First-principles data

Crystal; Symmetry; Theory; GH [GPa]; Young's modulus E in the Hill approximation [GPa]; C11 [GPa]; C12 [GPa]; C13 [GPa]; C33 [GPa]
RuCo2Si6; P-3m1; MACE-MPA-0 (machine-learned potential); 34.55; 97.19; 229.8; 141.3; 142.9; 246.9
VNbCSi; R3m; PET-MAD-S 1.6 (machine-learned potential); 92.30; 238.9; 292.9; 114.2; 153.2; 326.7